Computed values

compound  symmetry  system  functional  remark  result
amorphous ternary oxide containing indium and gallium in a mole ratio of 2 to 1  -  In atom (bonded to 6 O at 2.13 to 2.38 Å), pristine, quenched model 3  LAK on r2SCAN geometries  such values missed their lab check, which had only other elements; a learned potential made the glass  quadrupole coupling C_Q of ¹¹⁵In -93 MHz
amorphous In-Ga-Zn-O (In:Ga:Zn = 1:4:1)  -  O atom (bonded to 1 In and 2 Ga; 3.23 Å from the defect) at an O vacancy (charge +2; the missing O was bonded to 2 Ga and 1 Zn; nearest metals Ga at 2.2 Å, Zn at 2.5 Å, Ga at 2.9 Å, Ga at 3.0 Å and Ga at 3.2 Å)  LAK on r2SCAN geometries  such values missed their lab check; a learned potential made the glass; includes a lasting rearrangement of the glass; the sign means little, as η is near 1  quadrupole coupling C_Q of ¹⁷O -3.21 MHz
rutile stannic oxide  P4_2/mnm  Mo atom occupying a Sn lattice site, charge 0, spin 1, about C2h symmetry, nucleus: Mo with 6 O at 2.01 to 2.06 Å, part of the defect and with the most spin  HSE06  not checked against measurements  quadrupole coupling eQVzz/h of ⁹⁵Mo 9.18 MHz; field-gradient asymmetry η 0.66
diamond cubic Si  Fd-3m  S on Si's site next to Te on Si's site, net spin 0 μB at charge +2 and 1 μB at charge +1  DD-r2SCAN  such values missed their lab check  relaxation energy (charge +2, from the geometry of charge +1) 0.03 eV; Huang Rhys factor (charge +2, from the geometry of charge +1) 1.0; effective phonon energy (charge +2, along the +2/+1 configuration coordinate) 29 meV; relaxation energy (charge +1, from the geometry of charge +2) 0.03 eV; Huang Rhys factor (charge +1, from the geometry of charge +2) 0.96; effective phonon energy (charge +1, along the +2/+1 configuration coordinate) 28 meV
chlorine incorporated in place of oxygen in an amorphous oxide of In, Ga and Zn in the atomic ratio 1:1:2  -  oxygen site, original nearest neighbors: Zn 1.97 Å, In 2.12 Å, In 2.17 Å, In 2.30 Å  DD-PBE0  a learned potential made the glass; not checked against measurements; one site in one model; includes a lasting rearrangement of the glass  Fermi level, counted upwards from the conduction band minimum, at which the ion takes two electrons and parts into a neutral O vacancy and a distant ion (charge +1) -0.21 eV
reaction Al(CH3CH(CH2)CH3)2(N(CH3)2)* → Al(CH3CH(CH2)CH3)(N(CH3)2)* + CH3CH(CH2)CH3* on Al-terminated D023-ZrAl3(110)  -  -  harmonic transition-state theory on optB88-vdW//rev-vdW-DF2  the same calculation in rev-vdW-DF2 missed its lab check on barriers; no saddle was found on the path  log10 of the forward rate constant in s⁻¹ (200 °C) 10.7; log10 of the forward rate constant in s⁻¹ (300 °C) 11.1; log10 of the forward rate constant in s⁻¹ (400 °C) 11.4; log10 of the backward rate constant in s⁻¹ (300 °C, per site at unit coverages) 7.1; log10 of the reaction probability per collision from the gas (300 °C) 0.0
ferroelectric lithium tantalate  -  Pb atom occupying a Li lattice site  r2SCAN with HSE06 band edges  such peaks were too low in GaN  emission peak if radiative (electron capture at charge +3) 1.43 eV
cubic boron arsenide  -  vacancy-Si pair (v_B–Si_B), at the global minimum of its migration energy profile  PBEsol  not checked against measurements  lowest principal value of the elastic dipole (positive if it expands the crystal) (charge -2, Fermi level at the valence band top) 6.9 eV; middle principal value of the elastic dipole (positive if it expands the crystal) (charge -2, Fermi level at the valence band top) 9.2 eV; highest principal value of the elastic dipole (positive if it expands the crystal) (charge -2, Fermi level at the valence band top) 9.5 eV
adsorbate-free monoclinic ZrO2(-111) surface  -  ordered monolayer of the thiol C6HF5S (R-SH → RS* + H*, R = pentafluorophenyl, H* on a surface anion), packing density 2.25 molecules/nm², 1 per supercell  rev-vdW-DF2  this kind of calculation missed its lab check  monolayer thickness (from the uncoated surface's top atom to the molecules', not counting H) 4.6 Å
amorphous In-Ga-Zn oxide (In:Ga:Zn = 1:3:6)  -  O atom (bonded to 1 Ga and 3 Zn at 1.92 to 2.03 Å), defect-free, quenched sample 8  LAK on r2SCAN geometries  such values missed their lab check; a learned potential made the glass  quadrupole coupling C_Q of ¹⁷O 1.82 MHz
non-crystalline As2Se3  -  reaction As-As + HCl → As-Cl + H-As of one molecule with one As-As bond, one selected 2.55 Å bond with a low TS, the attacked As bonded to 2 Se and 1 As, the leaving As bonded to 1 Se and 2 As at 85° and 101° to the bond  PBE0-D3(BJ) on r2SCAN+rVV10 geometries  not checked against measurements; a learned potential made the glass  energy of the molecule beside the bond before it reacts (relative to the free gas and the empty glass) -0.55 eV
near-interface Si dangling bond with two Si and one Ge back-bonds in the HfO2/SiO2/Si-strained Si0.75Ge0.25(001) stack  -  0.4 Å into the Si0.75Ge0.25 from interface 1, the upper (001) face of Si0.75Ge0.25 against SiO2, total charge 0, reaction: Si-H + H2O → Si-OH + H2  HSE06  one path at one site in one model; the products have a lower arrangement; not checked against measurements  energy of the final state relative to the neutral passivated site alone and H2O in the gas 0.09 eV